First-principles data

When Mg3NiO4 in Pm-3m is calculated with DFT-HSE06, the calculated minimum vertical gap between the valence and conduction bands is 5.49 eV, the density ρ is 4.42 g/cm³ and the energy above the lowest-energy combination of other phases is -5 meV per atom.